amorphous InGaZnO4 of low density (4.75 g/cm³), H atom (no metal; nearest O at 2.59 and 3.43 Å; H at 0.747 Å) at an O vacancy with two H 3.0 Å away (charge +1; as H2; the missing O was bonded to 1 Ga and 2 Zn; the metals nearest to the vacant site are Ga at 1.8 Å, Zn at 2.6 Å, Zn at 2.8 Å, In at 3.1 Å and Ga at 3.7 Å) | LAK on r²SCAN geometries (remark: not checked against measurements; a learned potential made the glass; the structure isn't a minimum in HSE06; this form is never the stable one in HSE06) | isotropic hyperfine constant A_iso of ¹H 5.2 MHz | A_min(¹H) (hyperfine principal value of smallest magnitude) 3.8 MHz | intermediate-magnitude principal value of the ¹H hyperfine tensor 4.5 MHz | principal value of A(¹H) with the largest magnitude 7.4 MHz